Simulation summary

trigonal Ba2PoI2 (space group P-3m1, #164) | r²SCAN+rVV10 | atomic volume: 48.0 A^3/atom
hexagonal ErZn3P3 (space group P63/mmc, #194) | r2SCAN | conduction-band density-of-states effective mass: 2.4 mₑ | conduction band effective density of states Nc at 300 K: 9.1e+19 cm^-3 | splitting between the lowest and second-lowest conduction bands: 0.00 eV | mh: 0.43 mₑ | hole density-of-states effective mass: 0.72 mₑ | valence band effective density of states Nv at 300 K: 1.5e+19 cm^-3
monoclinic BeInF5 (space group C2/c, #15) | r²SCAN shifted to the HSE06 gap | E_onset (direct absorption, α = 1/μm): 8.11 eV | calculated blueshift of the absorption onset from the bandgap: 0.52 eV | E_onset (direct absorption, α = 10/μm): 8.37 eV | coefficient of direct absorption for 589 nm light: 0.00 per μm | ideal solar cell efficiency for a 0.5 μm thick absorber with direct absorption only: 0.0 %
rhombohedral RbLi2SbI6 (space group R-3, #148) | r²SCAN+rVV10 | atomic volume: 41.3 A^3/atom
YInWO6 (space group P42nm) | r2SCAN | shear modulus G: 73.9 GPa | elastic modulus (E): 195 GPa | Poisson ratio: 0.32 | calculated density: 6.90 g/cm3 | hydrostatic bulk modulus: 181 GPa | Ranganathan–Ostoja-Starzewski anisotropy index: 1.7
TiAgAu2 (space group P4/mmm) | r2SCAN | absorptive part of the interband relative permittivity at 0.5 eV: 45 | absorptive part of the interband relative permittivity at 0.75 eV: 41 | absorptive part of the interband relative permittivity at 1 eV: 40 | absorptive part of the interband relative permittivity at 1.25 eV: 32 | absorptive part of the interband relative permittivity at 1.5 eV: 23 | absorptive part of the interband relative permittivity at 2 eV: 13
monoclinic Sr2GeF8 (space group C2/m, #12) | r2SCAN | 4s-projected electron count per Ge site in the occupied bands: 0.5 | germanium 4s band centre (filled states only, valence band top at zero): -7.25 eV | 4p-projected electron count per Ge site in the occupied bands: 0.7 | germanium 4p band centre (filled states only, valence band top at zero): -4.55 eV | 2p-projected electron count per F site in the occupied bands: 5.7 | fluorine 2p band centre (filled states only, valence band top at zero): -1.90 eV
monoclinic Tl3Sc2PuSe6 (space group C2/m, #12) | r²SCAN+rVV10 | electron effective mass along a: 6.9 mₑ | conduction-band effective mass along b: 16 mₑ
Y2Pd3CuSi4 (space group P-4m2) | r2SCAN | electric field gradient Vzz at Y: 3.14 ×10²¹ V/m² | ηQ(Y): 0.22 | electric field gradient Vzz at Cu: -0.61 ×10²¹ V/m² | ηQ(Cu): 0.00 | unsigned quadrupole coupling constant (QCC) of Cu: 3.22 MHz | highest nuclear quadrupole resonance frequency of copper: 1.61 MHz
monoclinic Y6CTe5 (space group C2/m, #12) | r²SCAN+rVV10 | 4d-projected electron count per Y site in the occupied bands: 2.1 | 2p-projected electron count per C site in the occupied bands: 3.3 | normalized first moment of the occupied C 2p projected density of states about EF: -2.66 eV | 5s-projected electron count per Te site in the occupied bands: 1.6 | normalized first moment of the occupied Te 5s projected density of states about EF: -12.50 eV | 5p-projected electron count per Te site in the occupied bands: 4.6
HgGaSCl (space group P3m1) | r²SCAN+rVV10 | sulfur 3p band centre (filled states only, valence band top at zero): -4.52 eV | 3p-projected electron count per Cl site in the occupied bands: 5.4 | chlorine 3p band centre (filled states only, valence band top at zero): -3.55 eV
tetragonal Ca2Rh5AlB2 (space group P4/mbm, #127) | r2SCAN | bulk elastic modulus: 165 GPa
Rb2UTaO6 (space group Fm-3m) | HSE06 | calculated E_gap: 3.81 eV
C8H12Br2O (space group P-1) | r²SCAN+rVV10 | bulk elastic modulus: 12 GPa
tetragonal Pd2Ag (space group I4/mmm, #139) | r2SCAN | 4d-projected electron count per Pd site in the occupied bands: 9.4 | normalized first moment of the occupied Pd 4d projected density of states about EF: -2.13 eV | 4d-projected electron count per Ag site in the occupied bands: 9.8 | normalized first moment of the occupied Ag 4d projected density of states about EF: -4.20 eV
monoclinic Pu2Cl2F3 (space group C2/m, #12) | r²SCAN shifted to the HSE06 gap | long-wavelength index of refraction: 2.12 | ε_inf: 4.48 | double refraction at long wavelengths: 0.592 | 589 nm birefringence: 0.359 | E_onset (direct absorption, α = 1/μm): 1.69 eV | calculated blueshift of the absorption onset from the bandgap: 0.06 eV
orthorhombic ScPd6Cu5 (space group Cmmm, #65) | r2SCAN | reflectivity at 450 nm: 56 % | reflectivity at 550 nm: 59 % | reflectivity at 633 nm: 60 % | reflectivity at 650 nm: 61 %
monoclinic C12H16Te2 (space group P21, #4) | r²SCAN+rVV10 | atomic volume: 10.3 A^3/atom
monoclinic KNa3WO5 (space group C2/m, #12) | r2SCAN | energy separation between the two highest valence bands: 0.00 eV
tetragonal Cr2RhPt9 (space group P4/mmm, #123) | r2SCAN | DOS at the Fermi level (SOC included): 1.26 per eV per atom | cohesive energy with SOC: 5.10 eV/atom
triclinic Ba11Nb6S28 (space group P1, #1) | r²SCAN+rVV10 | average Bader charge of Ba: 1.53 e | average Bader charge of Nb: 2.01 e | average Bader charge of S: -1.03 e
triclinic C17H12BrClN2O (space group P-1, #2) | r²SCAN+rVV10 shifted to the HSE06 gap | E_onset (direct absorption, α = 1/μm): 3.52 eV | calculated blueshift of the absorption onset from the bandgap: 0.03 eV | E_onset (direct absorption, α = 10/μm): 4.29 eV | coefficient of direct absorption for 589 nm light: 0.00 per μm | ideal solar cell efficiency for a 0.5 μm thick absorber with direct absorption only: 1.1 %
tetragonal SrSO4 (strontium sulfate) (space group I41/a, #88) | r²SCAN shifted to the HSE06 gap | long-wavelength index of refraction: 1.66 | ε_inf: 2.74 | refractive index at 589 nm: 1.67 | double refraction at long wavelengths: 0.010 | 589 nm birefringence: 0.010 | νd: 83; vs experiment: SrSO4 (celestite, Pnma): size of the birefringence = 0.009 (single crystal, at 589 nm); SrSO4 (orthorhombic): refractive index = 1.622 (single value listed)
monoclinic Ca3PdBi3 (space group C2/m, #12) | r²SCAN+rVV10 | Ca 3d partial density of states at the Fermi level per eV per Ca atom: 0.21 | Pd 4d partial density of states at the Fermi level per eV per Pd atom: 0.29 | Bi 6s partial density of states at the Fermi level per eV per Bi atom: 0.023 | Bi 6p partial density of states at the Fermi level per eV per Bi atom: 0.47